Computed values

Within GGA-PBEsol, Co3Sn4 (space group R-3m) (remark: without LO-TO splitting) is found to have a top optical phonon of 192 cm-1.

Mn2NiPd (space group P4/nmm) was studied in GGA-PBEsol (remark: not the ground state; without LO-TO splitting), where its top optical phonon equals 316 cm-1.

C7H10O5 (space group P1) was studied in MACE-MPA-0+D3(BJ) (machine-learned potential) (remark: without LO-TO splitting), where its top optical phonon equals 3310 cm-1.

Within PET-OMat-S (machine-learned potential), Mo2TiVO8 (space group Cmmm) (remark: not the ground state; doubtful: it relaxed to a cell whose proportions differ from the given one's by over 8%; without LO-TO splitting) is found to have a top optical phonon of 809 cm-1.

Within PET-OMat-S (machine-learned potential), CrPt5 (space group Cmmm) (remark: without LO-TO splitting) is found to have a top optical phonon of 200 cm-1.

Within Stillinger-Weber (force field), Cd2Zn3Te5 (space group I-4m2) (remark: without LO-TO splitting) is found to have a top optical phonon of 269 cm-1.

Within SevenNet-0+D3(BJ) (machine-learned potential), C4H10F4GeS2 (space group P2_1/c) (remark: without LO-TO splitting) is found to have a top optical phonon of 3101 cm-1.

Within MACE-MPA-0 (machine-learned potential), Mg2SnHg2S5 (space group R3m) (remark: without LO-TO splitting) is found to have a top optical phonon of 343 cm-1.